Relaxed structures from a DFT study of an ordered monolayer of the amine C8H19N (R-NH2 → RNH2*, R = octyl) on bare Cu(110)

They can include metastable forms, forms that only their symmetry keeps from distorting, and reference structures, such as a clean host or a free molecule. Many lattices were held, and may come from another functional. Learned potentials proposed many of the starting structures, and made any amorphous part.

A slab (8 C, 12 Cu, 19 H and 1 N atoms), relaxed in rev-vdW-DF2 with the first 4 atoms held:
40
Lattice="-2.5175 3.5603 0 -2.5175 -3.5603 0 0 0 36" pbc="T T F"
Cu -1.259 -1.78 1
Cu -1.259 1.78 1
Cu -2.518 0 2.259
Cu 0 0 2.259
Cu -3.774 1.778 3.572
Cu -1.26 1.778 3.573
Cu -5.033 0 4.82
Cu -2.516 -0.014 4.881
Cu -3.767 -1.793 6.174
Cu -3.78 1.766 6.171
Cu -2.513 3.52 7.31
Cu -2.517 0.083 7.49
H -2.967 -1.735 9.133
H -1.454 -1.143 9.431
N -2.445 -0.872 9.365
H -4.026 -0.101 10.479
C -2.934 -0.234 10.595
H -2.503 0.785 10.644
H -3.016 -2.024 11.805
C -2.613 -0.995 11.881
H -1.514 -1.104 11.969
C -3.16 -0.319 13.137
H -4.263 -0.24 13.063
H -2.786 0.723 13.186
H -3.149 -2.094 14.377
C -2.788 -1.048 14.428
H -1.685 -1.114 14.503
H -4.444 -0.332 15.624
C -3.339 -0.383 15.689
H -2.992 0.669 15.729
H -3.294 -2.144 16.947
H -1.834 -1.154 17.037
C -2.939 -1.096 16.98
H -4.577 -0.366 18.185
C -3.473 -0.417 18.241
H -3.126 0.633 18.258
C -3.059 -1.115 19.535
H -3.433 -2.152 19.567
H -1.961 -1.158 19.631
H -3.452 -0.59 20.419

A slab (8 C, 12 Cu, 19 H and 1 N atoms), relaxed in rev-vdW-DF2 with the first 4 atoms held:
40
Lattice="-2.5175 3.5603 0 -2.5175 -3.5603 0 0 0 36" pbc="T T F"
Cu -1.259 -1.78 1
Cu -1.259 1.78 1
Cu -2.518 0 2.259
Cu 0 0 2.259
Cu -3.775 -1.779 3.574
Cu -1.261 -1.778 3.575
Cu -5.033 0 4.819
Cu -2.517 0.014 4.884
Cu -3.778 -1.769 6.174
Cu -1.251 -1.768 6.177
Cu -2.512 -3.53 7.306
Cu -2.518 -0.069 7.489
H -2.997 1.708 9.206
N -2.428 0.866 9.386
H -1.445 1.173 9.392
H -2.402 -0.85 10.587
H -3.904 0.082 10.636
C -2.803 0.181 10.631
H -1.202 0.95 11.845
C -2.304 0.858 11.908
H -2.695 1.893 11.961
H -2.34 -0.961 13.074
C -2.671 0.092 13.179
H -3.773 0.053 13.287
H -0.951 0.734 14.314
C -2.05 0.683 14.444
H -2.386 1.731 14.569
H -2.079 -1.169 15.559
C -2.369 -0.11 15.71
H -3.465 -0.121 15.871
H -0.583 0.442 16.797
C -1.678 0.424 16.964
H -1.973 1.478 17.131
H -1.694 -1.45 18.035
C -1.987 -0.399 18.215
H -3.082 -0.417 18.372
H -0.204 0.118 19.365
C -1.3 0.113 19.48
H -1.612 1.143 19.717
H -1.542 -0.518 20.35

A slab (8 C, 12 Cu, 19 H and 1 N atoms), relaxed in rev-vdW-DF2 with the first 4 atoms held:
40
Lattice="-2.5175 3.5603 0 -2.5175 -3.5603 0 0 0 36" pbc="T T F"
Cu -1.259 -1.78 1
Cu -1.259 1.78 1
Cu -2.518 0 2.259
Cu 0 0 2.259
Cu -3.778 -1.777 3.575
Cu -1.263 -1.778 3.576
Cu -0.003 0.002 4.817
Cu -2.521 0.013 4.889
Cu -1.255 -1.766 6.18
Cu -1.268 1.791 6.179
Cu -2.517 -3.526 7.301
Cu -2.522 -0.082 7.513
H -2.568 1.813 9.026
N -2.544 0.859 9.434
H -3.025 -2.682 9.73
H -3.445 0.708 9.899
C -1.408 0.711 10.355
H -1.373 -0.341 10.692
H -4.061 -0.869 11.207
C -1.396 1.653 11.56
H -2.903 -1.932 12.012
H -3.438 1.341 12.225
C -2.416 1.333 12.649
H -2.249 0.302 13.014
H -2.553 3.333 13.467
C -2.348 2.306 13.825
H -3.829 -1.233 14.213
H -1.822 -1.622 14.589
C -3.299 1.96 14.968
H -3.088 0.933 15.32
H -0.907 0.394 15.81
C -0.694 -0.637 16.151
H -2.17 2.942 16.526
H -2.676 -0.993 16.927
C -1.634 -1.004 17.298
H -3.956 1.514 17.605
H -1.737 0.961 18.25
C -1.513 -0.086 18.512
H -0.492 -0.11 18.93
H -2.208 -0.387 19.312

A slab (16 C, 30 Cu, 38 H and 2 N atoms), relaxed in rev-vdW-DF2 with the first 10 atoms held:
86
Lattice="-7.5525 7.1206 0 -2.5175 -3.5603 0 0 0 36" pbc="T T F"
Cu -3.776 -1.78 1
Cu -1.259 -1.78 1
Cu -6.294 1.78 1
Cu -3.776 1.78 1
Cu -6.294 5.34 1
Cu -5.035 0 2.259
Cu -2.518 0 2.259
Cu 0 0 2.259
Cu -7.553 3.56 2.259
Cu -5.035 3.56 2.259
Cu -3.777 -1.774 3.565
Cu -1.263 -1.77 3.564
Cu -6.294 1.776 3.57
Cu -3.777 1.784 3.571
Cu -6.292 5.333 3.565
Cu -5.035 0.003 4.824
Cu -0.006 0.005 4.809
Cu -7.548 3.557 4.804
Cu -2.522 0.016 4.878
Cu -5.036 3.555 4.878
Cu -1.264 -1.759 6.142
Cu -6.29 5.322 6.141
Cu -3.771 -1.782 6.165
Cu -6.3 1.785 6.177
Cu -3.785 1.792 6.182
Cu -5.038 0.002 7.305
Cu -10.032 3.548 7.312
Cu -7.591 3.575 7.295
Cu -2.506 0.005 7.44
Cu -5.044 3.522 7.496
H -5.795 5.262 9
N -5.35 4.423 9.418
N -2.447 -0.04 9.53
H -5.997 1.742 9.529
H -2.152 -2.11 9.591
H -3.43 0.003 9.821
H -2.004 0.837 9.826
H -8.258 5.968 9.814
H -6.07 3.962 9.988
C -1.767 -1.212 10.116
C -6.707 1.273 10.235
H -3.4 2.837 10.216
C -6.031 0.105 10.945
H -7.004 2.034 10.988
H -5.008 0.427 11.223
C -1.903 -1.366 11.627
H -9.143 3.614 11.569
H -2.977 -1.402 11.902
H -7.68 4.548 11.909
H -5.206 2.767 11.992
H -1.483 -0.478 12.141
C -8.764 4.489 12.136
C -4.207 3.182 12.222
H -3.208 1.262 12.309
H -4.381 4.049 12.889
C -3.378 2.135 12.968
H -4.892 -1.005 13.173
C -8.96 4.256 13.633
H -6.171 5.673 13.568
H -2.493 -2.906 13.857
H -7.208 3.018 13.916
H -4.997 1.237 14.096
C -8.294 2.978 14.139
H -8.567 5.124 14.197
C -3.994 1.667 14.286
H -2.998 -0.255 14.394
H -4.16 2.545 14.94
C -3.131 0.645 15.026
H -2.115 1.065 15.171
H -5.729 4.15 15.545
C -8.495 2.73 15.634
H -6.752 1.477 15.87
H -7.062 6.251 15.86
C -5.313 5.001 16.117
H -4.715 -0.188 16.241
H -8.096 3.589 16.208
C -3.7 0.23 16.383
H -2.696 -1.705 16.511
H -3.828 1.131 17.013
C -2.82 -0.787 17.11
H -1.814 -0.375 17.298
C -5.485 4.748 17.614
H -5.014 3.8 17.921
H -6.552 4.696 17.889
H -3.251 -1.076 18.081
H -7.547 1.996 18.208

A slab (16 C, 30 Cu, 38 H and 2 N atoms), relaxed in rev-vdW-DF2 with the first 10 atoms held:
86
Lattice="2.5175 7.1206 0 -5.035 3.5603 0 0 0 36" pbc="T T F"
Cu -1.259 1.78 1
Cu -3.776 5.34 1
Cu -1.259 5.34 1
Cu 1.259 5.34 1
Cu -1.259 8.901 1
Cu 0 0 2.259
Cu -2.518 3.56 2.259
Cu 0 3.56 2.259
Cu -2.517 7.121 2.259
Cu 0 7.121 2.259
Cu -1.261 1.781 3.57
Cu -3.775 5.324 3.573
Cu -1.261 5.332 3.573
Cu 1.259 5.346 3.577
Cu -1.262 8.915 3.575
Cu 0.009 3.546 4.824
Cu -2.52 7.118 4.824
Cu -0.011 7.13 4.826
Cu -2.509 3.55 4.894
Cu 2.507 7.125 4.886
Cu -1.257 1.777 6.191
Cu -3.771 5.278 6.197
Cu -1.248 5.318 6.173
Cu 1.248 5.365 6.174
Cu -1.277 8.958 6.197
Cu 0.075 3.537 7.325
Cu -2.52 7.106 7.315
Cu -0.073 7.158 7.325
Cu -0.054 0.066 7.529
Cu -2.476 3.537 7.489
H -3.094 8.833 8.898
N -2.847 9.723 9.378
N -2.082 3.848 9.538
H -2.16 5.926 9.518
H -1.049 3.858 9.567
H -3.7 5.143 9.813
H 0.23 6.784 9.76
H -1.958 9.532 9.859
H -2.378 3.029 10.084
C -2.633 5.102 10.087
C 1.131 6.515 10.35
H -0.684 1.41 10.596
H 0.863 5.643 10.982
C 1.543 7.677 11.238
H -2.542 7.469 11.537
C -2.456 5.31 11.587
H 0.916 3.126 11.668
H -0.417 8.507 11.651
H -0.068 0.274 11.812
H -1.38 5.287 11.851
C -3.074 6.635 12.035
H -2.932 4.477 12.141
C 0.446 8.094 12.216
H -1.183 2.881 12.734
H 0.056 7.2 12.739
C -1.596 1.993 13.249
H 1.888 5.448 13.476
C -3.064 6.85 13.548
H 0.305 4.665 13.574
H -3.524 2.888 13.654
H -0.753 1.556 13.82
H -2.022 6.804 13.922
C 1.341 4.618 13.965
H -3.602 6.017 14.041
C -2.69 2.428 14.222
H -0.6 8.655 14.715
H -1.766 4.301 14.794
C -2.204 3.41 15.286
H 1.217 7.006 15.316
C 1.315 4.857 15.475
H -0.357 6.218 15.459
H -4.143 4.284 15.657
C 0.679 6.198 15.846
H -1.381 2.945 15.866
H -2.689 8.375 15.875
H 0.762 4.036 15.972
C -3.31 3.851 16.244
H -3.726 2.958 16.745
H -2.451 5.773 16.817
C -2.844 4.859 17.292
C 0.671 6.486 17.346
H 0.183 7.449 17.569
H 1.695 6.529 17.749
H -2.04 4.435 17.917
H 0.129 5.702 17.899
H -3.666 5.156 17.962

A slab (16 C, 30 Cu, 38 H and 2 N atoms), relaxed in rev-vdW-DF2 with the first 10 atoms held:
86
Lattice="-7.5525 7.1206 0 -2.5175 -3.5603 0 0 0 36" pbc="T T F"
Cu -3.776 -1.78 1
Cu -1.259 -1.78 1
Cu -6.294 1.78 1
Cu -3.776 1.78 1
Cu -6.294 5.34 1
Cu -5.035 0 2.259
Cu -2.518 0 2.259
Cu 0 0 2.259
Cu -7.553 3.56 2.259
Cu -5.035 3.56 2.259
Cu -3.776 -1.782 3.562
Cu -1.261 -1.782 3.565
Cu -6.291 1.775 3.565
Cu -3.774 1.781 3.568
Cu -6.29 5.329 3.565
Cu -5.032 0.001 4.818
Cu -7.546 3.552 4.815
Cu -7.556 7.112 4.812
Cu -2.518 -0.002 4.865
Cu -5.032 3.553 4.874
Cu -1.264 -1.775 6.144
Cu -3.77 -1.794 6.154
Cu -6.295 1.79 6.168
Cu -3.778 1.775 6.163
Cu -6.291 5.314 6.159
Cu -5.037 -0.015 7.301
Cu -7.594 3.563 7.322
Cu -7.527 7.094 7.316
Cu -2.505 0.039 7.434
Cu -5.028 3.606 7.459
H -2.095 -1.642 9.239
H -5.305 1.94 9.24
N -2.538 -0.72 9.379
N -5.145 2.94 9.447
H -3.539 -0.885 9.541
H -7.156 3.382 9.757
H -4.216 3.013 9.881
H -0.828 0.045 10.27
C -6.202 3.491 10.314
H -2.263 1.083 10.389
H -6.03 4.579 10.406
C -1.913 0.036 10.474
H -6.432 1.742 11.565
C -6.328 2.839 11.69
H -4.337 -0.831 11.773
C -2.188 -0.476 11.889
H -8.445 3.233 11.861
H -1.93 -1.55 11.951
H -3.89 0.814 12.243
H -5.398 2.997 12.273
C -3.618 -0.251 12.384
C -7.528 3.383 12.467
H -1.496 0.048 12.577
H -7.418 4.479 12.586
H -7.803 1.644 13.726
H -3.4 2.526 13.806
C -7.72 2.743 13.842
C -3.792 -0.626 13.857
H -3.498 -1.683 14.006
H -7.331 6.653 13.963
H -5.508 0.638 14.209
C -5.208 -0.412 14.387
H -3.083 -0.028 14.464
H -6.815 2.917 14.456
C -8.948 3.268 14.584
H -8.866 4.367 14.697
H -4.957 2.417 15.827
H -6.712 5.092 15.845
C -5.356 -0.734 15.875
H -1.226 -0.623 16.046
C -6.642 6.192 15.957
H -2.54 1.776 16.059
H -4.552 4.098 16.191
C -4.256 3.054 16.399
H -4.646 -0.112 16.456
H -8.269 2.815 16.591
C -0.339 -0.421 16.679
H -2.799 -2.882 16.781
C -4.407 2.77 17.893
H -8.155 4.964 17.974
H -4.119 1.732 18.131
C -8.085 6.062 18.054
H -5.446 2.914 18.231
H -1.449 -0.699 18.547
H -3.765 3.437 18.491
H -7.236 6.291 18.719

A slab (8 C, 18 Cu, 19 H and 1 N atoms), relaxed in rev-vdW-DF2 with the first 6 atoms held:
46
Lattice="-5.035 3.5603 0 -2.5175 -3.5603 0 0 0 36" pbc="T T F"
Cu -3.776 -1.78 1
Cu -1.259 -1.78 1
Cu -3.776 1.78 1
Cu -5.035 0 2.259
Cu -2.518 0 2.259
Cu 0 0 2.259
Cu -3.775 -1.782 3.566
Cu -1.261 -1.779 3.573
Cu -3.776 1.774 3.572
Cu -5.031 -0.008 4.826
Cu -0.006 -0.004 4.822
Cu -2.519 -0.002 4.879
Cu -3.779 -1.778 6.18
Cu -1.266 -1.773 6.152
Cu -3.772 1.751 6.177
Cu -5.073 0.004 7.345
Cu -5.008 3.54 7.315
Cu -2.52 0.042 7.479
H -1.945 -1.689 9.086
N -2.31 -0.769 9.391
H -4.306 -1.344 9.619
H -1.548 -0.314 9.911
H -4.119 1.113 10.073
C -3.498 -0.94 10.258
C -3.929 0.379 10.882
H -3.295 -1.679 11.061
H -6.024 -0.087 11.123
H -3.098 0.782 11.493
C -5.171 0.22 11.759
H -5.753 2.304 11.827
H -5.01 -0.61 12.476
C -5.538 1.481 12.538
H -2.562 -2.642 12.9
H -4.662 1.817 13.123
C -1.696 -2.266 13.476
H -2.299 -0.189 13.481
C -2.098 -0.991 14.219
H -6.493 0.501 14.213
H -4.171 -1.528 14.498
H -1.246 -0.637 14.828
C -3.326 -1.168 15.113
H -3.959 0.922 15.137
H -3.125 -1.969 15.849
C -3.738 0.108 15.848
H -4.639 -0.055 16.461
H -2.936 0.461 16.517

A slab (8 C, 18 Cu, 19 H and 1 N atoms), relaxed in rev-vdW-DF2 with the first 6 atoms held:
46
Lattice="-5.035 3.5603 0 -2.5175 -3.5603 0 0 0 36" pbc="T T F"
Cu -3.776 -1.78 1
Cu -1.259 -1.78 1
Cu -3.776 1.78 1
Cu -5.035 0 2.259
Cu -2.518 0 2.259
Cu 0 0 2.259
Cu -3.775 -1.781 3.573
Cu -1.26 -1.778 3.567
Cu -3.779 1.784 3.572
Cu -5.044 0.005 4.827
Cu -2.514 0.003 4.825
Cu -2.519 -3.556 4.875
Cu -3.774 -1.787 6.155
Cu -1.261 -1.778 6.178
Cu -3.786 1.802 6.172
Cu -5.003 -0.004 7.346
Cu -2.547 0.027 7.328
Cu -5.044 3.51 7.469
H -3.165 -1.928 9.166
N -2.496 -2.696 9.338
H -6.599 1.301 9.363
H -4.34 1.865 10.026
H -1.296 -0.249 10.518
C -0.271 0.155 10.599
H -5.797 -0.549 10.844
C -4.307 2.595 10.859
H -2.79 -2.703 11.457
H -3.586 0.028 11.754
H -5.588 1.482 12.208
C -4.565 1.909 12.2
C -3.558 0.812 12.538
H -2.535 1.235 12.507
H -4.553 2.669 13.007
H -2.837 -1.713 13.539
H -4.832 -0.233 13.942
C -3.807 0.186 13.91
H -1.777 -0.489 14.246
C -2.804 -0.901 14.292
H -3.787 0.985 14.679
H -7.155 0.126 15.32
H -4.086 -1.882 15.73
C -3.051 -1.493 15.681
C -2.064 -2.603 16.043
H -6.062 1.331 16.036
H -2.995 -0.684 16.433
H -2.266 -3.016 17.044

A slab (8 C, 18 Cu, 19 H and 1 N atoms), relaxed in rev-vdW-DF2 with the first 6 atoms held:
46
Lattice="-5.035 3.5603 0 -2.5175 -3.5603 0 0 0 36" pbc="T T F"
Cu -3.776 -1.78 1
Cu -1.259 -1.78 1
Cu -3.776 1.78 1
Cu -5.035 0 2.259
Cu -2.518 0 2.259
Cu 0 0 2.259
Cu -3.78 -1.78 3.572
Cu -6.293 1.774 3.573
Cu -3.778 1.78 3.57
Cu -2.525 -0.003 4.816
Cu -5.033 3.554 4.828
Cu -5.037 -0.004 4.88
Cu -3.787 -1.771 6.16
Cu -6.293 1.752 6.169
Cu -3.779 1.782 6.183
Cu -2.493 -0.025 7.306
Cu -0.037 -0.005 7.348
Cu -5.036 0.069 7.493
H -2.68 1.804 9.043
N -5.07 -0.797 9.408
H -2.988 -0.644 9.571
H -5.918 -0.568 9.939
C -3.859 -0.733 10.255
H -1.149 0.709 10.502
H -3.9 0.201 10.842
C -3.651 -1.952 11.149
H -1.497 -1.784 11.182
H -4.493 -2.054 11.863
C -2.325 -1.899 11.91
H -4.595 3.081 12.144
H -2.296 -0.993 12.543
C -7.113 0.429 12.78
H -4.961 0.606 12.865
H -2.925 -3.259 13.481
C -5.807 0.494 13.572
H -3.091 1.917 13.854
H -5.803 1.41 14.193
H -3.404 -0.59 14.433
C -5.556 -0.722 14.465
H -6.373 -0.805 15.209
C -4.21 -0.671 15.187
H -1.459 0.742 15.519
H -4.155 0.255 15.786
C -3.943 -1.875 16.089
H -2.952 -1.807 16.566
H -4.695 -1.947 16.891
